## Y2Ni4SbAs3 (P-4m2)
r²SCAN results
imaginary part of the dielectric constant due to interband transitions at 3 eV: 11
imaginary part of the dielectric constant due to interband transitions at 5 eV: 7.7

## cubic Hf4Ru7Si6 (Im-3m, #229)
r²SCAN results
imaginary part of the dielectric constant due to interband transitions at 3 eV: 19
imaginary part of the dielectric constant due to interband transitions at 5 eV: 11

## tetragonal LiNi2P2 (I4/mmm, #139)
r²SCAN results
imaginary part of the dielectric constant due to interband transitions at 3 eV: 5.5
imaginary part of the dielectric constant due to interband transitions at 5 eV: 6.1

## tetragonal Ir8Nb (I4/mmm, #139)
r²SCAN results
imaginary part of the dielectric constant due to interband transitions at 0.5 eV: 212
imaginary part of the dielectric constant due to interband transitions at 0.75 eV: 99
imaginary part of the dielectric constant due to interband transitions at 1 eV: 60
imaginary part of the dielectric constant due to interband transitions at 1.25 eV: 44
imaginary part of the dielectric constant due to interband transitions at 1.5 eV: 37
imaginary part of the dielectric constant due to interband transitions at 2 eV: 36

## tetragonal AgPd14Sn (P4/mmm, #123)
r²SCAN results
imaginary part of the dielectric constant due to interband transitions at 0.5 eV: 123
imaginary part of the dielectric constant due to interband transitions at 0.75 eV: 70
imaginary part of the dielectric constant due to interband transitions at 1 eV: 43
imaginary part of the dielectric constant due to interband transitions at 1.25 eV: 33
imaginary part of the dielectric constant due to interband transitions at 1.5 eV: 27
imaginary part of the dielectric constant due to interband transitions at 2 eV: 17

## TiV3C (Pnma)
r²SCAN results
imaginary part of the dielectric constant due to interband transitions at 0.5 eV: 90
imaginary part of the dielectric constant due to interband transitions at 0.75 eV: 53
imaginary part of the dielectric constant due to interband transitions at 1 eV: 41
imaginary part of the dielectric constant due to interband transitions at 1.25 eV: 37
imaginary part of the dielectric constant due to interband transitions at 1.5 eV: 30
imaginary part of the dielectric constant due to interband transitions at 2 eV: 24

## tetragonal CrIr2Mg (P4/mmm, #123)
r²SCAN results
imaginary part of the dielectric constant due to interband transitions at 3 eV: 21
imaginary part of the dielectric constant due to interband transitions at 5 eV: 11

## monoclinic Nb2Pd5Pt5 (C2/m, #12)
r²SCAN results
imaginary part of the dielectric constant due to interband transitions at 3 eV: 25
imaginary part of the dielectric constant due to interband transitions at 5 eV: 6.5

## K4Y3ThS8 (R-3m)
r²SCAN+rVV10 results
imaginary part of the dielectric constant due to interband transitions at 0.5 eV: 0.10
imaginary part of the dielectric constant due to interband transitions at 0.75 eV: 0.13
imaginary part of the dielectric constant due to interband transitions at 1 eV: 0.10
imaginary part of the dielectric constant due to interband transitions at 1.25 eV: 0.56
imaginary part of the dielectric constant due to interband transitions at 1.5 eV: 1.0
imaginary part of the dielectric constant due to interband transitions at 2 eV: 0.07

## Sr3Ni2Ge3 (Cmcm)
r²SCAN results
imaginary part of the dielectric constant due to interband transitions at 0.5 eV: 48
imaginary part of the dielectric constant due to interband transitions at 0.75 eV: 26
imaginary part of the dielectric constant due to interband transitions at 1 eV: 17
imaginary part of the dielectric constant due to interband transitions at 1.25 eV: 15
imaginary part of the dielectric constant due to interband transitions at 1.5 eV: 13
imaginary part of the dielectric constant due to interband transitions at 2 eV: 10

## Pt3Rh2Se10 (P-3m1)
r²SCAN+rVV10 results
imaginary part of the dielectric constant due to interband transitions at 3 eV: 17
imaginary part of the dielectric constant due to interband transitions at 5 eV: 4.9

## Heusler ErPd2Sn
r²SCAN results
imaginary part of the dielectric constant due to interband transitions at 0.5 eV: 39
imaginary part of the dielectric constant due to interband transitions at 0.75 eV: 36
imaginary part of the dielectric constant due to interband transitions at 1 eV: 22
imaginary part of the dielectric constant due to interband transitions at 1.25 eV: 16
imaginary part of the dielectric constant due to interband transitions at 1.5 eV: 30
imaginary part of the dielectric constant due to interband transitions at 2 eV: 13

## tetragonal Ga7La2Zn (P-4m2, #115)
r²SCAN results
imaginary part of the dielectric constant due to interband transitions at 3 eV: 20
imaginary part of the dielectric constant due to interband transitions at 5 eV: 6.6

## trigonal C2Ga2Mo3Nb (P3m1, #156)
r²SCAN results
imaginary part of the dielectric constant due to interband transitions at 3 eV: 19
imaginary part of the dielectric constant due to interband transitions at 5 eV: 9.5

## tetragonal CoGa5Rh4 (P4/mmm, #123)
r²SCAN results
imaginary part of the dielectric constant due to interband transitions at 3 eV: 12
imaginary part of the dielectric constant due to interband transitions at 5 eV: 5.5

## tetragonal Ba2SrTe2 (P4/mbm, #127)
r²SCAN+rVV10 results
imaginary part of the dielectric constant due to interband transitions at 3 eV: 2.5
imaginary part of the dielectric constant due to interband transitions at 5 eV: 8.6